DFT results

CsKO3Pb [#11] was studied in SevenNet-0 (machine-learned potential) (remark: doubtful: the cell and its end members may not have kept one structure), where its energy of mixing from Cs2PbO3 and K2PbO3 in the Cmcm structure equals -24.82 meV/atom.
Within PBEsol, CsK3Pb2O6 [Pm] (remark: doubtful: the cell and its end members may not have kept one structure) is found to have an energy of mixing from Cs2PbO3 and K2PbO3 in the Cmcm structure of -2.457 meV/atom.